DFT results

Task: estimate the r2SCAN+U result for Mn2Na4O5 in Fddd, no. 70.
Answer: average frequency weighted by the Na partial VDOS 228 cm-1, average frequency weighted by the Mn partial VDOS 285 cm-1 and average frequency weighted by the O partial VDOS 406 cm-1

Q: What does r2SCAN give for S3ScU in Cmcm, no. 63?
A: The phonon band centre is 202 cm-1, the Debye temperature from the mean phonon frequency is 387 K, the largest gap in the vibrational density of states (VDOS) is 16 cm-1, the zero-point energy (ZPE) is 37.5 meV per atom and the specific heat at constant volume at 298 K is 0.301 J/(g K).

Task: estimate the r2SCAN result for AlCuS4Zr in Imma, no. 74.
Answer: average frequency weighted by the Cu partial VDOS 120 cm-1, average frequency weighted by the Al partial VDOS 245 cm-1, average frequency weighted by the Zr partial VDOS 144 cm-1 and average frequency weighted by the S partial VDOS 260 cm-1

Q: What does r2SCAN give for Pt2SeS in P-4m2?
A: The average frequency weighted by the Pt partial VDOS is 124 cm-1, the average frequency weighted by the Se partial VDOS is 227 cm-1 and the average frequency weighted by the S partial VDOS is 352 cm-1.